Computed values

C interstitial near the interface of SiO₂ on the (0001) and (000-1) faces of 4H-SiC, model 3, 3.6 Å into the 4H-SiC from interface 2, the C face, (000-1), of 4H-SiC against SiO2, bonded to 1 C + 3 Si at charge +2, bonded to 1 C + 3 Si at charge -2 by TASK (remark: one site in one model; includes a wider rearrangement of the stack; not converged with the cell's size; its depth differs with its charge; the same calculation in HSE06 missed its lab check) => defect level (-1/-2) above E_V of 4H-SiC 2.21 eV